We ran DFT (PBEsol) on Hf0.5Zr0.5O2:Zn (Pca2₁, 3.12% cation-site substitution, 1.56% of O sites vacant for charge balance) (ε = +2% (biaxial), (111) film, Zr16Hf15ZnO63 SQS supercell, uniform P reversal, spacer and polar layers trading places) (remark: not checked against measurements; another path to the same state is lower) and found that its polarization reversal barrier is 65.0 meV per formula unit. When the band of the torsion of OH bonded to Si (one mode per cell) at the reacting site after the step B-O-H* + HfCl4 → B-O-HfCl3* + HCl (earlier: BCl3 binds at O-H and loses Cl as HCl, then H2O replaces the grafted group's Cl with OH, releasing HCl (twice)) on α-cristobalite SiO2(101) with 4.9 single silanols per nm² (1.6 nm² cell) is calculated with DFT (PBEsol) (remark: such values missed their lab check in r2SCAN+rVV10; the product may have lower forms), the harmonic vibrational frequency is 823 cm⁻¹. We ran hybrid DFT (HSE06) on Cl on O's site in amorphous InGaZnO4 (Fermi level at the conduction band minimum, against ½Cl2 and ½O2) (remark: a learned potential made the glass; not checked against measurements) and found that its std. dev. of formation energy over sites, q = +1 is 0.67 eV. We ran PBEsol ΔSCF on r²SCAN geometries on an N atom (bonded to 5 Ta at 2.06 to 2.21 Å; 2.4 Å from the defect's centre; 2.1 Å into the electrode from the electrode's outer plane) at interstitial O (3.4 Å into the electrode from the electrode's outer plane) in a stack of TaN(001)/monoclinic HfO2(001)/TaN(001) (remark: atoms' shifts narrowly missed their lab check; one small model of the interface; the stack has a lower, rebuilt form; includes a wider rearrangement of the stack) and found that its N 1s core-electron binding energy (CEBE) from the Fermi level, with one-line calibration to experiment is 397.79 eV, its N 1s core-level shift (CLS) referenced to the mean binding energy within the electrode in the absence of the defect is -0.21 eV, its N 1s initial-state shift with respect to the average binding energy in the electrode interior of the defect-free stack is -0.37 eV and its N 1s CLS, final-state part (ref. electrode interior mean, no defect) is 0.16 eV. We ran r²SCAN molecular dynamics on the recoil ejection of N from the surface of N-modified Cu(111) (13.7 N nm⁻² added to the bare surface) (single trajectory, topmost N bonded to 4 Cu atoms of the slab and given 6.271 eV of kinetic energy along the outward normal, 0.66 nm² supercell, T = 0 K) (remark: may be off, as the trajectory didn't conserve energy well) and found that its potential energy change at 93.74 fs is 5.60 eV. We ran DFT (r2SCAN) on MgZnO2 (Pmc21) with Mo on 6.25% of the Mg sites (1.3×10²¹ cm⁻³) (ordered alloy, periodic array of neutral dopants, at the undoped r2SCAN lattice, site symmetry 1, no spin-orbit coupling) (remark: not checked against measurements; another form is close in energy, and other methods may prefer it) and found that its rigid-band Fermi level above the CBM of the pristine host at the same electron density is 1.096 eV and its rigid-band density of states at the Fermi level of the undoped host at the same electron concentration is 2.3e+21 per eV per cm³. When a missing Mg atom neighboring Sc at the Mg position in rock-salt magnesium monoxide (charge +2, spin 3/2, about C2v symmetry, nucleus: O with 5 Mg at 2.13 to 2.23 Å, with the most spin, mean of 2 alike) is calculated with hybrid DFT (HSE06), the ¹⁷O HFC principal value Aii (lowest in magnitude) is 21.8 MHz, the ¹⁷O HFC principal value Aii (second largest in magnitude) is 22.6 MHz, the largest-magnitude principal value of the ¹⁷O hyperfine tensor is -89.4 MHz and the core-polarization contribution to the ¹⁷O isotropic hyperfine coupling constant is 31.6 MHz. We ran DFT (PBEsol) on V on Ir's site at the 1/2⟨110⟩ 60° dislocation in Ir in Fm-3m (Burgers vector 1/2⟨110⟩, line along ⟨110⟩, glide plane (111), one defect per 8.1 Å of line) and found that its lowest-energy site to core center distance is 1.3 angstrom and its excess Voronoi cell volume at its preferred segregation site in the solute-free core is -1.4 %.